| Crystal | Space group | System | Theory | Remark | Result |
|---|---|---|---|---|---|
| gaseous SiCl2(OtBu) | - | name: (tert-butoxo)dichlorosilicon | G0W0@ωB97X-D3(BJ)//ωB97X-D3(BJ) | not checked against measurements | binding energy of occupied level 7 counted down from the HOMO, degenerate levels counted once 12.1 eV; binding energy of occupied level 8 counted down from the HOMO, degenerate levels counted once 12.5 eV; binding energy of occupied level 9 counted down from the HOMO, degenerate levels counted once 12.7 eV; binding energy of occupied level 10 counted down from the HOMO, degenerate levels counted once 12.9 eV; binding energy of occupied level 11 counted down from the HOMO, degenerate levels counted once 13.2 eV; binding energy of occupied level 12 counted down from the HOMO, degenerate levels counted once 13.6 eV |
| H-covered Si(110) with one adatom bound to each topmost Si | - | etch step (*Si)(*SiH)2SiH + NF2(g) → (*Si)(*SiH)2Si• + NHF2(g) (NF2• taking H), 1.25 nm² cell | HSE06-D3(BJ)//r2SCAN+rVV10 with a ωB97M-V cluster correction | not checked against measurements | pre-reaction adsorption energy (negative = favorable) -0.11 eV; E(separated products) − E(separated reactants) 0.14 eV; ΔE_rxn from isolated reactants to adsorbed products (before desorption) -0.03 eV; desorption energy E_des of the volatile product 0.18 eV |
| gas-phase dissociative ionization e⁻ + TeMe(NHtBu) → Te(NHtBu)⁺ + CH3 + 2 e⁻ | - | - | ωB97M-V//ωB97X-D3(BJ) | not checked against measurements; a ground state's spin is unsure; spin-contaminated | thermodynamic threshold energy at 0 K 9.66 eV |
| AlN | P6₃mc | ordered substitutional alloy with B occupying 1/4 of the Al sites, wurtzite structure, neutral Al3BN4 cell of symmetry Cm, B fills whole (0001) planes, in tension along [0001], other stresses relaxed | r²SCAN | the cell distorts with no load, and only one orientation of that was followed; B has broken a bond, so the cell is no longer wurtzite | tensile Cauchy stress σ at a strain of 1% 4.33 GPa; tensile Cauchy stress σ at a strain of 2.5% 11.1 GPa; tensile Cauchy stress σ at a strain of 5% 22.2 GPa; tensile Cauchy stress σ at a strain of 7.5% 32.5 GPa; tensile Cauchy stress σ at a strain of 10% 41.4 GPa; tensile Cauchy stress σ at a strain of 12.5% 48.6 GPa |
| O vacancy with one H inside, in amorphous SnZnO (cation ratio Sn:Zn = 1:1) | - | charge 0, with H bonded to Sn at 1.74 Å, and 2.81 Å from the nearest O | r²SCAN | a learned potential made the glass | q_Bader(H) -0.38 e |
| wurtzite AlN co-doped with Be (4.17% of cation sites) and Ti (4.17% of cation sites) | - | stress-free, one quasi-random Al44Be2Ti2N48 cell | GGA-PBEsol | the same calculation in HSE06 missed its lab check | calculated Eg (counting any defect levels) 2.94 eV |
| gaseous Ta(NtBu)(NEtMe)2 | - | name: (tert-butylimido)bis(ethylmethylamido)tantalum | binary-encounter-Bethe (BEB) theory on G0W0 levels//ωB97X-D3(BJ) | not checked against measurements | Maxwellian-averaged ionization rate coefficient at an electron temperature of 2 eV 2.3e-15 m³/s; Maxwellian-averaged ionization rate coefficient at an electron temperature of 3 eV 1.3e-14 m³/s; Maxwellian-averaged ionization rate coefficient at an electron temperature of 5 eV 7.1e-14 m³/s; Maxwellian-averaged ionization rate coefficient at an electron temperature of 10 eV 3.3e-13 m³/s |
| gaseous S(NEt2)2 | - | name: bis(diethylamido)sulfur | binary-encounter-Bethe (BEB) theory on Hartree-Fock orbitals with an ωB97M-V threshold | not checked against measurements | Maxwellian-averaged ionization rate coefficient at an electron temperature of 2 eV 8e-16 m³/s; Maxwellian-averaged ionization rate coefficient at an electron temperature of 3 eV 5.8e-15 m³/s; Maxwellian-averaged ionization rate coefficient at an electron temperature of 5 eV 3.6e-14 m³/s; Maxwellian-averaged ionization rate coefficient at an electron temperature of 10 eV 1.9e-13 m³/s |
| amorphous In-Zn-O with In:Zn = 1:3 | - | H atom (neighbours Zn at 1.64 Å (which has 3 O), Zn at 1.65 Å (3 O); nearest O at 2.67 and 2.73 Å) at an O vacancy holding one H (charge -1; as H on metal; the missing O was bonded to 1 In and 3 Zn; nearest metals Zn at 1.9 Å, Zn at 2.0 Å, Zn at 2.1 Å, In at 2.2 Å and Zn at 3.1 Å) | HSE06 on r2SCAN geometries | such values missed their lab check, which had only other elements; a learned potential made the glass; it may ionize in a larger cell; metals trap two of the electrons, and in HSE06 such forms are almost never as stable as charge +1 | C_Q(²H) 0.085 MHz; asymmetry ηQ of the quadrupole coupling tensor 0.26 |
| elementary step SiH₂I₂* → SiH₂I* + I* on the Si termination of tetragonal MoSi₂(112) at 6.5 nm⁻² Br precoverage | - | 1.24 nm² cell | rev-vdW-DF2 | the layer has a lower arrangement that the search missed; the barrier may be too high, as the path starts above the reactants' lowest state; the surface itself rearranges; the layer rearranges into a higher form than its reference, and a lower one may exist | d(I–Si) at the transition state for the bond being cleaved 3.05 Å; magnitude of the TS imaginary frequency with the slab atoms held fixed 26 cm^-1; net adsorbate charge at the transition state from Bader analysis -0.24 e; ΔE_ZPE‡ for the forward reaction -0.04 eV |
| bare θ-TaN(0001), ending in Ta | - | surface Ta atom (bonded to 3 N, and to Cl of the adsorbate; level with the adsorbate-free surface's top heavy atom; one of 6 alike) beside reacted MoCl5 (split into Cl2Mo (on Ta) and 3 × Cl (on Ta)), coverage 1.12 per nm² | RPBE ΔSCF on r2SCAN+rVV10 geometries | its lab check passed, but had no case like this; the surface is metastable, as it has a lower form; other products may be lower | Ta 4f7/2 core-level shift with respect to the substrate line -0.49 eV |
| the reaction AlH(CH3)2* → Al(CH3)2* + H* on Al/Rh-terminated RhAl(110) precovered with 15.8 Rh per nm² | - | 1.01 nm² cell | harmonic transition-state theory on RPBE//rev-vdW-DF2 | a bond is so stretched that an adsorbate may be little more than its pieces; a pose with a barely broken bond is lower; an adsorbed state may be short-lived; it may split as it lands | log10 of the forward rate constant in s⁻¹ at 200 °C 11.7; log10 of the forward rate constant in s⁻¹ at 300 °C 12.0; log10 of the forward rate constant in s⁻¹ at 400 °C 12.2 |
| excess hydrogen atom in a-Cu₆₀Zr₄₀ | - | mean over cells, without zero-point energy | r²SCAN | this method missed its lab check on diffusion barriers; a learned potential made the glass | incorporation energy per atom at the most stable site (H₂ gas reference) -0.91 eV |
| monoclinic HfO2 | P21/c | vacancy of O next to interstitial H, on the O site with 3 Hf neighbours at a mean 2.08 Å, net spin 1 μB at charge 0 and 0 μB at charge -1, in a metastable form at charge -1 | HSE06 | one charge is never the lowest (negative U) | ΔQ in the one-dimensional configuration coordinate diagram (0/-1) 4.84 amu^½ Å; largest atom displacement on changing charge state, 0/-1 1.57 Å |
| bond-breaking step MoOF₄* → MoOF₃* + fluorine adatom on molybdenum (110) with a preadsorbed CH₃ density of 7.1 nm⁻² | - | 1.12 nm² cell | harmonic transition-state theory on optB88-vdW//rev-vdW-DF2 | the same calculation in rev-vdW-DF2 missed its lab check on clean surfaces' barriers; the layer rearranges into a higher form than its reference, and a lower one may exist; the barrier may be too high, as the path starts above the reactants' lowest state; may be too fast, as any rise to the separated fragments isn't counted | log10 of the forward rate constant in s⁻¹ at 200 °C 8.8; log10 of the forward rate constant in s⁻¹ at 300 °C 9.5; log10 of the forward rate constant in s⁻¹ at 400 °C 10.0 |
| β-Si3N4(0001) with 6.0 NH2 and 6.0 NH per nm² | - | band of the symmetric N-H stretch of hydrogen-bonded NH2 bonded to Hf and Si (one mode per cell) at the reacting site after the step N-HfCl3* + N2H4 → N-HfCl2(NHNH2)* + HCl (earlier: HfCl4 binds at N-H and loses Cl as HCl), 1.5 nm² cell | r2SCAN+rVV10 | such values missed their lab check in r2SCAN+rVV10; the product may have lower forms; rough for a hydrogen-bonded group | Morse-corrected vibrational frequency 3173 cm^-1 |